Calculated properties

| crystal | space group | case | theory | remark | result |
|---|---|---|---|---|---|
| Pd2TeSeS2 | - | 2D form | DFT (PBE) | - | mean nearest-neighbor separation 2.350 angstrom; thickness excluding van der Waals radii 1.605 angstrom; lattice parameter a 5.696 angstrom; unit cell dimension b 5.862 angstrom; mean nearest-neighbour (NN) distance of selenium for a coordination number of 3 2.405 angstrom; mean nearest-neighbour (NN) distance of sulfur for a coordination number of 3 2.363 angstrom |
| (1 1 0)-oriented B2 FeCo surface | No. 221 | 9.9 Å thick layer | DFT (PBEsol) | - | mean nearest-neighbor separation 2.397 angstrom; slab thickness between the outermost nuclei 8.012 angstrom; min. internuclear distance 2.340 angstrom |
| RhCo | R-3m | (11-20) surface, 7.8 Å film | DFT (PBEsol) | - | mean nearest-neighbor separation 2.452 angstrom; slab thickness between the outermost nuclei 6.433 angstrom; min. internuclear distance 2.370 angstrom |
| Janus SnSSe | - | 2D form, layer count 3 | PBE+D3(BJ) | - | mean nearest-neighbor separation 2.642 angstrom; thickness excluding van der Waals radii 14.96 angstrom; avg. interlayer spacing 5.942 angstrom |
| (1 1 0)-oriented PtVSi surface | No. 216 | 4.1 Å thick layer | DFT (PBEsol) | - | mean nearest-neighbor separation 2.391 angstrom; slab thickness between the outermost nuclei 2.037 angstrom; min. internuclear distance 2.372 angstrom |
| (0001)-oriented Ti3Se4 surface | No. 176 | 5.3 Å thick layer | DFT (PBE) | - | mean nearest-neighbor separation 2.498 angstrom; slab thickness between the outermost nuclei 4.358 angstrom; min. internuclear distance 2.450 angstrom |
| (0 0 1)-oriented indium monotelluride-II surface | - | 18.9 Å thick layer | DFT (PBE) | - | mean nearest-neighbor separation 3.098 angstrom; slab thickness between the outermost nuclei 16.60 angstrom; min. internuclear distance 3.037 angstrom |
| Ca2F3Cl | R3m | (11-20) surface, 7.8 Å film | DFT (PBE) | - | mean nearest-neighbor separation 2.300 angstrom; slab thickness between the outermost nuclei 6.632 angstrom; min. internuclear distance 2.143 angstrom |
| MgCdF4 | Cmmm | (100) surface, 3.5 Å film | DFT (PBEsol) | - | mean nearest-neighbor separation 2.077 angstrom; slab thickness between the outermost nuclei 2.878 angstrom; min. internuclear distance 1.986 angstrom |
| delafossite PdCoO2 | R-3m | (11-20) surface, 7.2 Å film | DFT (PBE) | - | mean nearest-neighbor separation 1.901 angstrom; slab thickness between the outermost nuclei 5.683 angstrom; min. internuclear distance 1.849 angstrom |
| (11-20)-oriented zinc silicon nitride surface | No. 166 | 7.1 Å thick layer | DFT (PBE) | - | mean nearest-neighbor separation 1.910 angstrom; slab thickness between the outermost nuclei 5.881 angstrom; min. internuclear distance 1.815 angstrom |
| Cu3Si | I4/mmm | (100) surface, 3.6 Å film | DFT (PBEsol) | - | mean nearest-neighbor separation 2.417 angstrom; slab thickness between the outermost nuclei 2.054 angstrom; min. internuclear distance 2.408 angstrom |
| (11-20)-oriented GaInSb2 surface | No. 156 | 9.1 Å thick layer | DFT (PBE) | - | mean nearest-neighbor separation 2.722 angstrom; slab thickness between the outermost nuclei 7.616 angstrom; min. internuclear distance 2.653 angstrom |
| Ru3RhCo2Al6 | P2/m | (100) surface, 12.4 Å film | DFT (PBEsol) | - | mean nearest-neighbor separation 2.502 angstrom; slab thickness between the outermost nuclei 10.50 angstrom; min. internuclear distance 2.442 angstrom |
| (0 0 1)-oriented Ru3Mn2 surface | No. 71 | 6.6 Å thick layer | DFT (PBE) | not the ground state | mean nearest-neighbor separation 2.540 angstrom; slab thickness between the outermost nuclei 5.084 angstrom; min. internuclear distance 2.540 angstrom |
| Ge2TeSe | - | sheet | DFT (PBE) | - | mean nearest-neighbor separation 2.612 angstrom; thickness excluding van der Waals radii 3.135 angstrom; lattice parameter a 5.982 angstrom; unit cell dimension b 6.011 angstrom; mean nearest-neighbour (NN) distance of selenium for a coordination number of 3 2.605 angstrom; mean nearest-neighbour (NN) distance of tellurium for a coordination number of 3 2.864 angstrom |
| TiCoNi2Al2 | P3m1 | (11-20) surface, 8.2 Å film | DFT (PBE) | - | mean nearest-neighbor separation 2.441 angstrom; slab thickness between the outermost nuclei 6.286 angstrom; min. internuclear distance 2.330 angstrom |
| manganese phosphide | - | (100)-cut slab, about 10 Å thick, with boron in place of the outermost phosphorus | DFT (PBEsol) | - | mean nearest-neighbor separation 2.170 angstrom; thickness excluding van der Waals radii 8.328 angstrom; distance from a substituted site to the nearest host atom in the film 2.053 angstrom |
| (0001)-oriented alpha-quartz silicon dioxide surface | No. 152 | 7.4 Å thick layer | DFT (PBE) | - | mean nearest-neighbor separation 1.592 angstrom; slab thickness between the outermost nuclei 6.665 angstrom; min. internuclear distance 1.526 angstrom |
| Sn2S3Se | No. 8 | 2D form, 1-layer | PBE+D3(BJ) | - | mean nearest-neighbor separation 2.606 angstrom; thickness excluding van der Waals radii 3.118 angstrom; lattice parameter a 3.705 angstrom; unit cell dimension b 6.408 angstrom |
| manganese monoxide | - | (001)-cut slab, about 11 Å thick, with cobalt in place of the outermost manganese | DFT (PBEsol) | - | mean nearest-neighbor separation 2.016 angstrom; thickness excluding van der Waals radii 8.364 angstrom; distance from a substituted site to the nearest host atom in the film 2.122 angstrom |
| (1 0 0)-oriented NbTaMgO6 surface | No. 102 | 9.5 Å thick layer | DFT (PBE) | - | mean nearest-neighbor separation 1.922 angstrom; slab thickness between the outermost nuclei 9.319 angstrom; min. internuclear distance 1.796 angstrom |
| (0 1 0)-oriented NiCoGeSi surface | No. 26 | 5.8 Å thick layer | r2SCAN meta-GGA | - | mean nearest-neighbor separation 2.239 angstrom; slab thickness between the outermost nuclei 4.482 angstrom; min. internuclear distance 2.204 angstrom |
| hcp Pb | P63/mmc | (0001) surface, 17.5 Å film | DFT (PBEsol) | - | mean nearest-neighbor separation 3.416 angstrom; slab thickness between the outermost nuclei 14.34 angstrom; min. internuclear distance 3.404 angstrom |
| L10 CuNi | P4/mmm | (110) surface, 8.7 Å film | DFT (PBEsol) | - | mean nearest-neighbor separation 2.437 angstrom; slab thickness between the outermost nuclei 6.967 angstrom; min. internuclear distance 2.410 angstrom |
| (1 1 1)-oriented Cu3Au-type Pt3Cd surface | - | 6.9 Å thick layer | DFT (PBEsol) | - | mean nearest-neighbor separation 2.766 angstrom; slab thickness between the outermost nuclei 5.073 angstrom; min. internuclear distance 2.752 angstrom |
| (0 0 1)-oriented NbTa2C3 surface | No. 71 | 9.4 Å thick layer | DFT (PBEsol) | - | mean nearest-neighbor separation 2.162 angstrom; slab thickness between the outermost nuclei 7.919 angstrom; min. internuclear distance 2.089 angstrom |
| (0001)-oriented Zr3CN surface | No. 148 | 10.5 Å thick layer | DFT (PBEsol) | - | mean nearest-neighbor separation 2.189 angstrom; slab thickness between the outermost nuclei 9.107 angstrom; min. internuclear distance 2.088 angstrom |
| tin tetrafluoride | No. 139 | 2D form, layer count 2 | r2SCAN+D3(BJ) | - | mean nearest-neighbor separation 1.942 angstrom; thickness excluding van der Waals radii 7.618 angstrom; avg. interlayer spacing 3.885 angstrom |
| MgGaN | P4/nmm | (100) surface, 4.8 Å film | DFT (PBEsol) | - | mean nearest-neighbor separation 1.914 angstrom; slab thickness between the outermost nuclei 3.788 angstrom; min. internuclear distance 1.805 angstrom |
| (10-11)-oriented trigonal tellurium surface | - | 15.8 Å thick layer | DFT (PBE) | - | mean nearest-neighbor separation 2.861 angstrom; slab thickness between the outermost nuclei 12.72 angstrom; min. internuclear distance 2.813 angstrom |
| (1 1 0)-oriented MoGeSi surface | No. 107 | 11.6 Å thick layer | DFT (PBE) | - | mean nearest-neighbor separation 2.582 angstrom; slab thickness between the outermost nuclei 9.501 angstrom; min. internuclear distance 2.510 angstrom |